{"formula": "Ta5Se8", "sg": "C2/m", "case": "selenium-site tellurium (site 1 of 3), on 1 of 16 sublattice sites", "xc": "DFT-HSE06", "density of states within about 0.4 eV of the Fermi level [states/eV per atom]": 0.357}
{"formula": "In3Ga3P2As4", "sg": "P3m1", "case": "Hg substituting for In (next to 4 P), 1 in 9", "xc": "DFT (LDA)", "remark": "doubtful: it includes the strain energy of another functional's geometry", "substitution energy [eV]": 1.13}
{"formula": "TeAsCl", "sg": "P63mc", "case": "two-dimensional structure, 2 monolayers", "xc": "mBEEF", "mean electron effective mass [m_e]": 0.23}
{"formula": "Ni6Ge2Si", "sg": "P-62m", "xc": "WC", "density of states within about 0.4 eV of the Fermi level [states/eV per atom]": 0.458}
{"formula": "MgYAu4Al2", "sg": "R-3m", "case": "neutral Mg vacancy, 32-atom cell, from the pure elements", "xc": "DFT-PBEsol", "formation energy [eV]": 1.05}
{"formula": "CdO", "sg": "Fm-3m", "case": "(001) surface, 21.2 Å film", "xc": "PBEsol+SOC", "density of states within about 0.2 eV of the Fermi level [states/eV per atom]": 0.229}
{"formula": "Cu4NaSeS3", "sg": "P3m1", "xc": "AM05", "remark": "doubtful: it includes the strain energy of another functional's geometry", "formation energy [eV/atom]": -0.32}
{"formula": "GaFe2Sr3O9", "sg": "P-3m1", "case": "iron-site vanadium, on 1 of 6 sublattice sites", "xc": "DFT-PBEsol", "density of states within about 0.4 eV of the Fermi level [states/eV per atom]": 0.249, "spin polarisation near the Fermi level [%]": -32.45, "net spin moment of the cell [μB]": 15.48, "largest spin moment on one atom [μB]": 2.475}
{"formula": "ZnNiGeO4", "sg": "Cmcm", "case": "oxygen-site sulfur (2-fold site), on 1 of 16 sublattice sites", "xc": "DFT-r2SCAN", "remark": "not the ground state", "lattice constant a [Å]": 5.750, "lattice constant b [Å]": 8.808, "lattice constant c [Å]": 6.186, "mean distance from the doped site to its nearest neighbour [Å]": 2.173, "change in volume per atom [%]": 4.135}
{"formula": "Sc7MoN8", "sg": "P4/mmm", "case": "far pair", "xc": "BEEF-vdW", "remark": "doubtful: it includes the strain energy of another functional's geometry", "interaction energy of the pair (negative for attraction) [eV]": -0.118}
{"formula": "LaTaGe", "sg": "P4/nmm", "case": "Si substituting for Ge, 1 in 8", "xc": "rev-vdW-DF2", "density of states within about 0.4 eV of the Fermi level [states/eV per atom]": 0.751}
{"formula": "AlFeSr2O6", "sg": "P4/mmm", "case": "aluminum-site germanium, on 1 of 4 sublattice sites", "xc": "DFT-PBEsol", "largest spin moment on one atom [μB]": 2.454}